Computed values

compound  space group  system  method  remark  result
MgCu2HfTe4  I-42m  -2% biaxial strain in the (001) plane  DFT-r2SCAN  doubtful  one-third of the trace of the high-frequency dielectric tensor 8.806; long-wavelength index of refraction (isotropic average) 2.967
Cs₂AuAs  Cmcm  +0.75% biaxial strain in the (001) plane  DFT-PBEsol  doubtful  one-third of the trace of the high-frequency dielectric tensor 7.577; long-wavelength index of refraction (isotropic average) 2.753
RbLiAg₂Te₂  P-3m1  -  DFT-PBEsol  doubtful  one-third of the trace of the high-frequency dielectric tensor 8.727; long-wavelength index of refraction (isotropic average) 2.954
ilmenite zinc metastannate  -  -  DFT-PBEsol  -  one-third of the trace of the high-frequency dielectric tensor 4.854; long-wavelength index of refraction (isotropic average) 2.203; birefringence Δn (ne − no) -0.072